DFT-PBE gives NbRhSn (F-43m) a magnetic moment per atom of 0.0 Bohr magnetons per atom.
r2SCAN+U gives CdFeO3 (P-1, #2) an atomic volume of 12 A^3/atom.
r2SCAN+rVV10 predicts that CsZnPdF5 (Imma) has a magnetic moment per atom of 0.0 Bohr magnetons per atom.
DFT (r2SCAN) gives SrTi2O2F4 (I4/mmm) an atomic volume of 13 A^3/atom.
DFT (r2SCAN) predicts that LaPtGe2 (Cmcm) has a crystallographic density Dx of 9.39 g cm⁻³, a formation energy ΔEcp relative to the most competing phases of -27 meV atom⁻¹, a cohesive energy Ec of 5.35 eV/atom and a D(EF) of 0.33 per eV per atom.
DFT (r2SCAN) predicts that Y2Co2GeC (Immm) (remark: the magnetic order is undecided) has a maximum local moment m_max of 0.53 μ_B, a magnetic polarization J of 0.00 T, a spin polarization ratio at the Fermi energy (absolute value) of 0.0 % and a FM stabilisation energy against the most favourable competing order of -3 meV per magnetic atom.
r2SCAN+rVV10 predicts that Cs3CuO3 (Cmcm, #63) has a heat of formation of -1.2 eV/atom.
r2SCAN+D4 gives ordered CI6.5Cl2.5 (P1, #1) an atomic volume of 40 A^3/atom.
DFT (r2SCAN) predicts that Cu2NiCo3S8 (R3m) has a magnetic moment per atom of 0.0 Bohr magnetons per atom.
DFT (r2SCAN) predicts that Ba2Ce2O5 (Ima2) has a maximum local moment m_max of 0.82 μ_B, a magnetic polarization J of 0.13 T, a spin polarization ratio at the Fermi energy (absolute value) of 96 % and a FM stabilisation energy against the most favourable competing order of 3 meV per magnetic atom.
r2SCAN+U predicts that Nd2NiPtO6 (P2_1/c, #14) has a degree of spin polarisation of a current flowing in the best direction of 0.0 %, a maximum altermagnetic splitting ΔE_max of 0.00 eV, a mean altermagnetic spin-splitting energy ⟨ΔE⟩ of 0.000 eV and an energy of the lowest non-altermagnetic order relative to the lowest altermagnetic order of -4.4 meV per magnetic atom.
Experimentally, LiZnSb (P63mc) has a density of 5.222 g/cm³ (GaGeLi type). DFT-PBE predicts that hexagonal LiZnSb (P6_3mc, #186) has a crystallographic density Dx of 5.18 g cm⁻³, a formation energy ΔEcp relative to the most competing phases of -37 meV atom⁻¹ and a cohesive energy Ec of 2.17 eV/atom.
DFT (r2SCAN) predicts that Li3NpN3 (Pm-3m, #221) has an atomic volume of 11 A^3/atom.
DFT-PBE predicts that AgAuF8 (C2/m, #12) has a calculated minimum vertical gap between the valence and conduction bands of 0.29 eV.
r2SCAN+rVV10 predicts that LiPt2Zn (I4/mmm, #139) has a heat of formation of -0.6 eV/atom.
r2SCAN+rVV10 gives Lu3Zn2P3S2 (R3m, #160) an atomic volume of 20 A^3/atom.
DFT (r2SCAN) predicts that TlAgCuO4 (C2/c) has a maximum local moment m_max of 0.57 μ_B, a magnetic polarization J of 0.00 T and a FM stabilisation energy against the most favourable competing order of -10.9 meV per magnetic atom.
a test of r2SCAN+U's magnetic order (no splitting calculated) gives Ni2(BO3)(NO3) (R32, #155) an average altermagnetic splitting ⟨ΔE⟩ from HSE06 of 0.000 eV.
DFT-PBE predicts that Zr2Ta3Cl2 (P-4m2, #115) has a crystallographic density Dx of 8.05 g cm⁻³, a cohesive energy Ec of 6.25 eV/atom and a D(EF) of 0.89 per eV per atom.
DFT (r2SCAN) gives BaCoS2 (Cmcm, #63) a heat of formation of -1.5 eV/atom.
r2SCAN+U gives Ni9O10 (P2/m) a heat of formation of -1.1 eV/atom.
DFT-PBE predicts that elpasolite Cs2KVF6 has a maximum local moment m_max of 1.52 μ_B, a magnetic polarization J of 0.12 T and a FM stabilisation energy against the most favourable competing order of 0.0 meV per magnetic atom.
r2SCAN+U gives La2Ni2O5 (P4/mmm, #123) a magnetic moment per atom of 0.0 Bohr magnetons per atom.
DFT-PBE gives Sc2HfPt5 (P4/mmm, #123) a heat of formation of -1.0 eV/atom.
DFT (r2SCAN) predicts that La5In3Br (P6_3/mcm, #193) has a magnetic moment per atom of 0.0 Bohr magnetons per atom.
DFT (r2SCAN) predicts that LaAuSi (P213) has a magnetic moment per atom of 0.0 Bohr magnetons per atom.
DFT (r2SCAN) gives Sc3Ru3SiAs2 (P-62m, #189) a magnetic moment per atom of 0.0 Bohr magnetons per atom.
DFT (r2SCAN) predicts that YGa3 (P6_3/mmc, #194) has a crystallographic density Dx of 6.45 g cm⁻³, a formation energy ΔEcp relative to the most competing phases of 6 meV atom⁻¹, a cohesive energy Ec of 3.74 eV/atom and a D(EF) of 0.25 per eV per atom.
DFT-PBE gives YWB2 (Pnma) an atomic volume of 13 A^3/atom.
DFT (r2SCAN) predicts that RhRuO4 (I41md) has a calculated bandgap energy of 0.0 eV.
DFT (r2SCAN) gives Rb2Ge4O9 (C2/m) a crystallographic density Dx of 4.59 g cm⁻³ and a cohesive energy Ec of 4.62 eV/atom.
DFT-PBE predicts that Rb2Te (P4/nmm) has a magnetic moment per atom of 0.0 Bohr magnetons per atom.